H_i in a-In-Ti-O (In:Ti = 5:1)
functional: HISS
remark: a learned potential made the glass; not checked against measurements; single trapped electrons weren't searched, and may be lower in hybrids; some of its traps are shallow in r2SCAN, and may ionise in a larger cell
site-to-site standard deviation of the +1/-1 thermodynamic transition level: 0.20 eV
standard deviation over sites of the transition level ε(+1/-1), including any exothermic hop at each charge: 0.17 eV

HCOOH* → CHOH* + O* on Rh(111) with 2.5 Me-amd per nm², 1.57 nm² cell, Me-amd: N,N'-dimethylacetamidinate
functional: harmonic transition-state theory on RPBE//rev-vdW-DF2
remark: the barrier may be too high, as the path starts above the reactants' lowest state
base-10 logarithm of the forward reaction rate constant in s⁻¹ at 200 °C: -5.9
base-10 logarithm of the forward reaction rate constant in s⁻¹ at 300 °C: -3.0
base-10 logarithm of the forward reaction rate constant in s⁻¹ at 400 °C: -0.9
log10 of the backward rate constant in site⁻¹ s⁻¹ at 300 °C and unit coverages: 4.3

reaction Si2H6* → 2 SiH3* on Ni/Si-terminated NiSi(111) precovered with 1.9 dmap per nm², 1.54 nm² cell, dmap: 1-dimethylamino-2-propoxide
functional: harmonic transition-state theory on rev-vdW-DF2
remark: this method missed its lab check on clean surfaces' barriers; an adsorbed state may be short-lived; the layer has a lower arrangement that the search missed
base-10 logarithm of the forward reaction rate constant in s⁻¹ at 200 °C: 7.3
base-10 logarithm of the forward reaction rate constant in s⁻¹ at 300 °C: 8.2
base-10 logarithm of the forward reaction rate constant in s⁻¹ at 400 °C: 8.8

surface-fluorinated bixbyite Y₂O₃(111) (3.1 F_br/nm²), C atom (in C5HF6O2; bonded to 3 F and C; C-F 1.33 to 1.35 Å, C-C 1.54 Å) of reacted hexafluoroacetylacetone (enol) (split into C5HF6O2 (on Y) and H (on O)), coverage 0.52 × 10¹⁴ cm⁻²
functional: HSE06 ΔSCF on r²SCAN+rVV10 geometries
remark: its lab check passed, but had no case like this; other products may be lower; less sure, as electrons probably drifted into a level that the hole pulls down
C 1s BE (vs. E_vac of the adsorbate-free surface, one-point calibration to experiment): 297.77 eV

Si_i in amorphous Cu₅₀Zr₅₀, seeded in the largest open-volume sites and relaxed, site-averaged
functional: PBEsol on r²SCAN geometries
remark: the same calculation in r2SCAN missed its lab check; a learned potential made the glass; single hops understate the barrier to diffusion
single-hop diffusion barrier, easiest hop: 0.86 eV

parallel bilayer of WSi2N4 in AbBcBbA AbBcBbA stacking, biaxial strain ε = +2%, site order: bottom to top, uppercase = anion
functional: rev-vdW-DF2
remark: not checked against measurements
energy relative to AbBcBbA BcCaCcB stacking: 65.04 meV per unit cell
van der Waals gap (distance between facing atomic planes): 3.530 angstrom

Ni(Me-amd)2 adsorbed on Al-terminated NiAl(100), Me-amd: N,N'-dimethylacetamidinate
functional: rev-vdW-DF2
remark: some starts fell apart, so it may be short-lived
adsorption-induced change in zero-point energy: 0.04 eV
net charge of the adsorbed species by Bader analysis: -3.67 e
ΔΦ_ads at an area of 1.49 nm² per adsorbate: -1.03 eV
highest unscaled harmonic adsorbate frequency ω_max: 3074 cm^-1

initially clean α-Al₂O₃(11̄02) surface with 0.8 O atoms per nm² each replaced by 2 F, 1.22 nm^2 surface supercell
functional: r²SCAN+rVV10
change in the vacuum level from the unmodified surface, with potentials aligned deep in the slab: 0.55 eV

clean AlN(101̄0) surface, surface N atom (bonded to 3 Al, and to B of the adsorbate; 0.1 Å above the adsorbate-free surface's top heavy atom) beside reacted BF3 (split into BF2 (on Al and N) and F (on Al)), coverage 1.08 × 10¹⁴ cm⁻²
functional: r²SCAN ΔSCF on r²SCAN+rVV10 geometries
remark: its lab check passed, but had no case like this; other products may be lower
N 1s BE (vs. E_vac of the adsorbate-free surface, one-point calibration to experiment): 402.84 eV
N 1s core-level shift with respect to the substrate line: 1.73 eV
initial-state contribution to the substrate-referenced nitrogen 1s binding-energy shift: 1.09 eV
N 1s XPS shift due to final-state effects, measured from the substrate's own peak: 0.64 eV

conversion of adsorbed CH₃OH to adsorbed CH₃O plus adsorbed hydrogen on Ru(0001) covered beforehand by 1.3 DMPD per nm², 1.59 nm² cell, dmpd: 2,4-dimethylpentadienyl
functional: r²SCAN+rVV10//rev-vdW-DF2
remark: the same calculation in rev-vdW-DF2 missed its lab check on clean surfaces' barriers; the clean surface's cell may differ in width
transition-state energy relative to that on the clean surface, both referenced to the gas phase: -0.03 eV

Ta-for-Al substitution at the Σ5 (310)[001] symmetric tilt grain boundary in RhAl of CsCl type, A = 0.84 nm² per solute
functional: RPBE
remark: not checked against measurements
change in ideal work of separation per segregant atom, Rice-Wang thermodynamic model, segregant remaining at its as-fractured site (negative if embrittling): 0.50 eV

amorphous 2:3:1 indium-gallium-zinc oxide, In atom (bonded to 5 O; 4.00 Å from the defect) at an O vacancy (charge 0; the missing O was bonded to 2 In, 1 Ga and 1 Zn; nearest metals In at 1.9 Å, Ga at 2.2 Å, Zn at 2.4 Å, In at 2.8 Å and Ga at 3.5 Å)
functional: LAK on r²SCAN geometries
remark: such values missed their lab check, which had only other elements; a learned potential made the glass
quadrupole coupling constant C_Q of ¹¹⁵In: 161 MHz

parallel bilayer of CdI2-type ZnBr2 on SnSe2 sliding from AbC AbC to AbC BcA stacking, sites labeled bottom to top, uppercase for anions and lowercase for cations, strained to the same lattice parameter
functional: LDA
remark: not checked against measurements; the LDA lacks long-range dispersion
interlayer binding energy for AbC AbC stacking: 8.92 meV Å⁻²

a shorted capacitor of polar (Pca21) HfO2 (001) between Mo(110) electrodes, 8 cation planes thick, bcc Mo strained to fit the film, abrupt single-domain model, polarization counted from cubic fluorite, with 1 O removed for each outermost cation at its top interface
functional: PBEsol on r²SCAN+rVV10 geometries
remark: not checked against measurements; such voltages were far off in lab checks, mostly with the wrong sign
built-in potential at zero displacement field (top minus bottom electron barrier): -0.84 V

InP (space group F4̄3m), In substituting for P at the core of the In-core 30° Shockley partial, Burgers vector 1/6⟨112⟩, line along ⟨110⟩, glide plane (111), core structure: glide set, with its core atoms paired along the line, one defect per 16.7 Å of line
functional: HSE06 on r²SCAN geometries
remark: not checked against measurements
thermodynamically stable defect charge state at the core, E_F at 65% of the band gap above the VBM: 0.00 e
ground-state charge of the defect in bulk material away from the dislocation, Fermi level 65% of the gap above the valence band edge: 0.00 e
+2/+1 charge-state transition energy in the bulk crystal, away from the dislocation, referenced to the bulk valence band edge: 0.18 eV
+1/0 charge-state transition energy in the bulk crystal, away from the dislocation, referenced to the bulk valence band edge: 0.73 eV
0/-1 charge-state transition energy in the bulk crystal, away from the dislocation, referenced to the bulk valence band edge: 0.97 eV
-1/-2 charge-state transition energy in the bulk crystal, away from the dislocation, referenced to the bulk valence band edge: 1.29 eV

O vacancy with 2 N in place of 2 O beside it near the interface of Al2SiO5 on GaN(0001), interface 1 between GaN (Ga face, (0001)) and amorphous Al₂SiO₅, 0.8 Å into the Al₂SiO₅
functional: HISS
remark: one site in one model; a lower structure may be missing; involves a charge at which two N have bonded as N2 or its anion; the defect moves or rebonds away from this site; includes a wider rearrangement of the stack; an unsure charge correction; not checked against measurements
reaction energy for passivation exchanging atoms with gas-phase N₂ and O₂, Fermi level at mid-gap of GaN, exothermic negative: 7.94 eV

amorphous ternary oxide containing indium and zinc in a mole ratio of 1 to 3, O atom (bonded to 3 Zn; 3.32 Å from the defect) at interstitial H (charge +1; as a hydroxyl; nearest metals Zn at 2.4 Å, Zn at 2.5 Å, Zn at 2.7 Å, In at 2.8 Å and Zn at 3.0 Å)
functional: LAK on r²SCAN geometries
remark: such values missed their lab check; a learned potential made the glass
¹⁷O quadrupolar coupling constant C_Q: 3.69 MHz

rock-salt MgO, V_O, spin state with total moment 1 μB for defect charge +1 and 0 μB for defect charge 0
functional: DD-r²SCAN
remark: such values missed their lab check
vertical emission energy for radiative electron capture at charge state +1: 2.35 eV
vertical excitation energy from the defect level to the CBM, initial charge state 0: 4.88 eV
vertical emission energy for radiative hole capture at charge state 0: 3.74 eV
Franck-Condon photoionization energy for hole release from charge +1: 6.27 eV

rutile SnO2 (space group P42/mnm), Al on Sn's site next to N on O's site, charge -1, spin 1/2, about C2v symmetry, nucleus: O with 1 Al at 1.97 Å and 2 Sn at 2.04 to 2.05 Å, 2.79 Å from the atom with the most spin, mean of 4 alike
functional: PBEsol on HSE06 geometries
¹⁷O isotropic hyperfine coupling constant: -2.50 MHz
¹⁷O anisotropic HFCC A_aniso (A∥ = A_iso + 2A_aniso): -3.62 MHz
C_Q(¹⁷O): 5.66 MHz
N↑ − N↓ in the atom's Voronoi cell: 0.021 electrons

glassy SiO_x at x = 1.5 (Si₄₄O₆₆ structural model), reaction Si-O + NH3 → Si-NH2 + H-O of one molecule with one Si-O bond, attack on Si bonded to 4 O, cleaving one typical 1.63 Å bond to O that bridges 2 Si at 156°
functional: PBE0-D3(BJ) on r²SCAN+rVV10 geometries
remark: the glass is a bond-switching model
theoretical zone-centre energy gap of the cell prior to the molecule's arrival: 4.58 eV
theoretical reactant-state energy gap of the cell at the Gamma point (molecule alongside): 4.64 eV
theoretical supercell bandgap at the Γ point in the transition state: 4.53 eV
theoretical Γ-point electronic gap of the cell in the reaction's final state: 4.47 eV

argutite (GeO₂), Fe_Ge, charge 0, spin 1, about D2h symmetry, nucleus: O with 3 Ge at 1.88 to 1.91 Å, 3.93 Å from the atom with the most spin, mean of 8 alike
functional: PBEsol on HSE06 geometries
¹⁷O isotropic hyperfine coupling constant: -0.47 MHz
¹⁷O anisotropic HFCC A_aniso (A∥ = A_iso + 2A_aniso): -0.45 MHz
C_Q(¹⁷O): 7.78 MHz
N↑ − N↓ in the atom's Voronoi cell: 0.004 electrons

gaseous GaMe2(dmp), name: (3-dimethylaminopropyl)dimethylgallium
functional: G0W0@ωB97X-D3(BJ)//ωB97X-D3(BJ)
remark: not checked against measurements
binding energy of occupied level 2 counted down from the HOMO, degenerate levels counted once: 8.9 eV
binding energy of occupied level 3 counted down from the HOMO, degenerate levels counted once: 10.0 eV
binding energy of occupied level 4 counted down from the HOMO, degenerate levels counted once: 11.8 eV
binding energy of occupied level 5 counted down from the HOMO, degenerate levels counted once: 11.9 eV
binding energy of occupied level 6 counted down from the HOMO, degenerate levels counted once: 12.8 eV
binding energy of occupied level 7 counted down from the HOMO, degenerate levels counted once: 13.1 eV

the first intermediate in the aqueous cleavage of the Si-Si bond of SiH3-SiH3 (a cluster model of silicon) by NH3, 3 further explicit waters, etchant at 1 mol/L, direct path with no adduct; at this point: with the bond broken and a new group on the center
functional: ωB97M-V/SMD//B3LYP-D4
IAO atomic charge at the Si centre: 0.94 e
charge of the departing Si atom in the intrinsic atomic orbital basis: -0.29 e
Si–N Wiberg index for the newly created bond: 0.67

amorphous InGaZnO4 of low density (5.24 g/cm³), O atom (neighbours Ga at 1.85 Å (which has 4 O), Ga at 1.93 Å (5 O), Zn at 2.12 Å (4 O), In at 2.25 Å (6 O); 3.6 Å from the defect) at an O vacancy (charge 0; the missing O was bonded to 2 In and 1 Ga; nearest metals In at 1.7 Å, In at 1.8 Å, Ga at 2.2 Å, Ga at 2.9 Å and In at 3.4 Å), 1 eV broadening, energy scale calibrated to ZnO's measured peak
functional: r²SCAN with half a core hole
remark: such values missed their lab check; a learned potential made the glass
X-ray absorption onset E_onset at the O K edge (0.25 Mb criterion): 532.28 eV
absorption-weighted mean photon energy ⟨E⟩ at the O K edge from 528 to 548 eV: 539.19 eV
location of the 1st of 3 maxima in the O K-edge absorption cross-section: 534.2 eV
position of the 2nd of 3 oxygen K-edge absorption peaks: 538.2 eV
O K-edge photoabsorption peak location (no. 3 of 3): 540.5 eV